DFT results

monoclinic Cu5In3O4 in Cm, no. 8, under biaxial strain of -2% in the (010) plane by GGA-PBEsol -> lattice constant a 5.790 Å, cell length b 6.346 Å, unit-cell edge length c 10.04 Å, volumetric mass density 6.541 g/cm3, average nearest-neighbor distance 1.913 Å, minimum first-shell distance around O 1.777 Å
3C-SiC in F-43m, -1.5% uniaxial strain along [001] by MEAM (force field) -> lowest zone-center optical phonon frequency (negative if imaginary) 1143 1/cm
monoclinic AsGaIn2Sb2 in Pm, no. 6 by PET-MAD-S 1.6 (machine-learned potential) -> Debye temperature derived from elastic moduli 220.5 K
rhombohedral MnO3Zr in R-3, no. 148, at the lattice parameters of MnTiO3 by GGA-PBEsol (remark: doubtful) -> orientationally averaged effective hole mass (harmonic average) 2.291 m0
Ba2LaIrO6 in Fm-3m by MACE-MPA-0 (machine-learned potential) -> V/N 16.2 Å3/atom
rhombohedral CGeSi6 in R3, no. 146, under biaxial strain of -3% in the (0001) plane by PET-OMat-S (machine-learned potential) -> V/N 15.8 Å3/atom
Ga5Al3N8 in Cm, +0.75% uniaxial strain along [001] by SevenNet-l3i5 (machine-learned potential) -> V/N 11.3 Å3/atom
monoclinic B8CrFe in C2/m, no. 12 by PET-OMat-S (machine-learned potential) -> V/N 7.4 Å3/atom
CuF2, sheet, at the lattice parameters of AgF2 by HSE -> magnetization M 0.33 μB/atom
orthorhombic AlNb5Ru7Ti in Amm2, no. 38, +3% axial strain in the [010] direction by GGA-PBE -> d_max from Nb to its first coordination shell 3.347 Å, average Poisson strain -1.004 %
Zn2GeSiN4 in Pc by HSE06@PBE -> calculated band gap 4.19 eV
orthorhombic NaO3Ta in Pnma, no. 62, +2% strain along [001], no Poisson relaxation by GGA-PBE -> lowest zone-center optical phonon frequency (negative if imaginary) -70.77 1/cm, average electronic part of the relative permittivity 5.298, static refractive index n(0) averaged over directions 2.302
tetragonal BaO9Ru3Sr2 in P4/mmm, no. 123, under biaxial strain of +0.5% in the (100) plane by GGA-PBEsol -> V/N 12.3 Å3/atom
In2PAs in I-42d, +2.4% biaxial strain in the (100) plane by GGA-PBEsol -> unit-cell edge length c 12.24 Å, volumetric mass density 5.101 g/cm3, average nearest-neighbor distance 2.590 Å, minimum first-shell distance around P 2.570 Å, d_max from P to its first coordination shell 2.572 Å, (100) out-of-plane strain -2.708 %
GePb3C3Sn in Pmm2, -2.25% uniaxial strain along [100] by r²SCAN -> V/N 20.5 Å3/atom
trigonal ordered Cd0.5Zn0.5Se in P3m1, no. 156, at the lattice parameters of MgZnSe2 by GGA-PBEsol -> average nearest-neighbor distance 2.461 Å, average nearest-neighbor distance at the 4-coordinate Cd site 2.573 Å